O_i near the a-HfO2/a-InGa3Zn2O8 interface, 0.0 Å into amorphous HfO2 from interface 2, bonded to 2 O at charge +2 and to 2 Hf + 1 In + 1 Zn at charge -2; TASK (remark: one site in one model; a metastable level in HSE06; includes a wider rearrangement of the stack; the defect moves or rebonds away from this site; not converged with the cell's size; the same calculation in HSE06 missed its lab check); (0/-1) charge transition level above the VBM of amorphous InGa3Zn2O8: 1.11 eV
nitrogen substituting for oxygen near the interface of amorphous Al2O3 on amorphous InGa3Zn2O8, distance from interface 1 into the amorphous InGa3Zn2O8: 2.5 Å; HSE06 (remark: one site in one model; a metastable level; this method missed its lab check); (0/-1) charge transition level above the VBM of amorphous InGa3Zn2O8: 1.65 eV